compound & symmetry & functional & remark & Mo Frenkel pair formation energy (defects far apart) [eV] \\
\hline
Mo & Im-3m & DFT (r2SCAN) & not checked against measurements & 10.85 \\